First-principles data

Calculations on Ge2CSi7 (Cm, #8) with GGA-PBE yield an enthalpy of formation of 0.13 eV per atom.
Calculations on GeBiSbTe4 (R3m, #160) with optB88-vdW yield an enthalpy of formation of -0.15 eV per atom.
In experiments on CuCl (F-43m), the formation enthalpy is -137 kJ/mol (298 K). With GGA-PBE, we obtain for β-CuCl (remark: doubtful: it includes the strain energy of another functional's geometry) an enthalpy of formation of -0.39 eV per atom.
As measured, ZrSiO4 (I41/amd) has a formation enthalpy of -2033.4 kJ/mol (zircon, 298 K). With GGA-PBE, we obtain for ZrSiO4 (I41/amd, #141) (remark: doubtful: it includes the strain energy of another functional's geometry) an enthalpy of formation of -3.09 eV per atom.